monoclinic (P21/c) ZrO2 with Ga on 12.5% of the cation sites and Ta on 12.5% of the cation sites, stress-free, one quasi-random Zr24Ga4Ta4O64 cell by r2SCAN meta-GGA (remark: not checked against measurements) -> direction-averaged optical permittivity 4.87
wurtzite AlN containing 50 at.% scandium relative to total cations, (0001) layer under equibiaxial strain of -1%, one Al₂₄Sc₂₄N₄₈ special quasi-random cell, domain-wall-free polarity inversion through the h-BN-like layered structure by r2SCAN+rVV10 -> volume per cation at the transition state 21.86 Å^3, c/a at the transition state 1.342, calculated E_gap (at the transition state) 1.27 eV
the gas-phase dissociation HfCl4(thf) → HfCl3(thf) + Cl, thf: tetrahydrofuran by PBE0-D3(BJ)//ωB97X-D3(BJ) (remark: not checked against measurements) -> bond dissociation energy at 0 K 5.11 eV
amorphous In-Ga oxide (In:Ga = 1:2), O atom (neighbours Ga at 1.82 Å (which has 4 O), Ga at 1.88 Å (4 O), In at 2.15 Å (4 O); 2.87 Å from the defect) at an O vacancy (charge +1; the missing O was bonded to 1 In and 3 Ga; nearest metals In at 2.0 Å, Ga at 2.1 Å, Ga at 2.2 Å, Ga at 2.4 Å and Ga at 3.1 Å) by r2SCAN meta-GGA (remark: not checked against measurements; a learned potential made the glass; this form is never the stable one in HSE06) -> Fermi contact coupling A_iso of ¹⁷O -112 MHz, principal value of A(¹⁷O) with the smallest magnitude -100 MHz, intermediate-magnitude ¹⁷O A-tensor principal component -101 MHz, largest-magnitude principal component of the oxygen-17 hyperfine interaction -135 MHz
gas-phase dissociative ionization e⁻ + Mo(acac) → Mo + acac⁺ (rearranged) + 2 e⁻, acac: acetylacetonato by ωB97M-V//ωB97X-D3(BJ) (remark: not checked against measurements; a ground state's spin is unsure) -> thermochemical onset at 0 K 11.42 eV
gaseous SnCl3(OPh)⁻, doublet, anion of: trichloro(phenoxo)tin by ωB97X-D3(BJ) -> ZPE 2.655 eV
vitreous ZrO₂, one Ar atom, at the bottleneck of one simulation cell, within a ring of 5 Zr and 5 O, centered 1.39 Å from the nearest atom of the unperturbed glass, shortest contact Ar···O 2.55 Å by rev-vdW-DF2 on r2SCAN+rVV10 geometries (remark: not checked against measurements; a learned potential made the glass; bonds of the glass change; a lower path may be missing) -> percolation barrier for permeation through the glass, measured from the free gas 5.46 eV, Ea for diffusion (highest transition state on the easiest route through the glass vs. the most stable site) 3.52 eV
removal of NH₂ from gaseous Ir(NH₂)₂ to leave Ir(NH₂) by B2GP-PLYP-D3(BJ)//ωB97X-D3(BJ) (remark: not checked against measurements) -> bond dissociation energy at 0 K 3.67 eV
gas-phase reaction As(OtBu)3 → As(OtBu)2 + OtBu by PBE0-D3(BJ) (remark: not checked against measurements) -> DH_298 (bond dissociation enthalpy) 306.1 kJ/mol, entropy of reaction, ΔS_rxn (T = 298 K, P = 1 bar) 208 J/(mol K)
interstitial H at the Σ5 (210)[001] symmetric tilt grain boundary in L12 Al3Sc, 0.89 solute atoms per nm² by LAK + Landauer transport (remark: the same calculation in r2SCAN missed its lab check on pure metals' clean boundaries; may not be converged) -> solute-induced increase in specific grain boundary resistance 0.11 fΩ m², specific resistance (resistance × area) 1.67 fΩ m², electron reflection coefficient R (mean) 49.0 %, ballistic Landauer conductance per unit area 0.2930 ×10¹⁵ S/m²
gas-phase electron-impact dissociative ionization CHF₂ + e⁻ → H⁺ + CF₂ + 2e⁻ by B2GP-PLYP-D3(BJ)//ωB97X-D3(BJ) (remark: not checked against measurements) -> thermochemical onset at 0 K 16.35 eV
gas-phase reaction Ta(OEt)5 + SiH4 → TaH(OEt)4 + SiH3(OEt) by r2SCAN-D4//PBE0-D3(BJ) (remark: not checked against measurements) -> reaction enthalpy change, ΔH_rxn (298 K) 52.9 kJ/mol
reaction Sc(Me-amd)Cp2(g) + Al(N(CH3)2)3(g) → ScAl(s) + 3 CH3NCH2(g) + 6 C2H2(g) + 2 HCN(g) + 4 H2(g), Me-amd: N,N'-dimethylacetamidinate by rev-vdW-DF2 (remark: this method missed its lab check, putting depositions too far uphill) -> electronic reaction energy ΔEr 24.40 eV, Gibbs free energy of reaction at 200 °C and 1 bar partial pressure of each gas 13.13 eV, Gibbs free energy of reaction at 300 °C and 1 bar partial pressure of each gas 11.15 eV, Gibbs free energy of reaction at 400 °C and 1 bar partial pressure of each gas 9.15 eV
TS for the gas-phase reaction of WF₆ with cyclo[OSiH₂OSiH₂OSiH₂] to give W(OSiH₂OSiH₂OSiH₂F)F₅, singlet path; second reactant: a molecular model of a siloxane ring of three Si; surface modeled: silica by ωB97X-D3(BJ) -> imaginary frequency magnitude 131 cm^-1, total Hirshfeld charge of the reactant 1 fragment 0.02 e
GaInO₄Zn in P2/m, point defect V_{O}, row-ordered Ga/Zn, charge state +2, at the O site coordinated to 1 Ga (1.94 Å) and 3 In (2.21–2.23 Å) by r2SCAN meta-GGA -> mean QTAIM charge q(O) of 4 atoms 3.3 Å from the centre of the defect -1.28 e, net atomic charge from Bader analysis for one O atom 3.4 Å from the center of the defect -1.26 e, net atomic charge from Bader analysis for one O atom 3.5 Å from the center of the defect -1.26 e, net atomic charge from Bader analysis for one O atom 4.1 Å from the center of the defect -1.30 e, net atomic charge from Bader analysis for one Ga atom 5.1 Å from the center of the defect 1.89 e, mean QTAIM charge q(O) of 2 atoms 5.2 Å from the centre of the defect -1.29 e
amorphous indium-zinc oxide (1:2 In:Zn), In atom (neighbours O at 2.08, 2.10, 2.11 and 2.17 Å; H at 1.95 Å; nearest metal Zn at 2.98 Å; 1.95 Å from the defect) at an O vacancy holding two H (charge +1; as two H on metals; the missing O was bonded to 2 In and 2 Zn; nearest metals Zn at 1.9 Å, In at 2.1 Å, In at 2.3 Å, Zn at 3.0 Å and Zn at 3.4 Å) by LAK on r2SCAN geometries (remark: a learned potential made the glass; the isotropic part lacks core polarization; this form is never the stable one in HSE06) -> isotropic hyperfine constant A_iso of ¹¹⁵In -39.5 MHz, principal value of A(¹¹⁵In) with the smallest magnitude -35.0 MHz, ¹¹⁵In HFCC (intermediate-magnitude principal component) -41.5 MHz, principal hyperfine parameter Aii of ¹¹⁵In (largest in magnitude) -41.9 MHz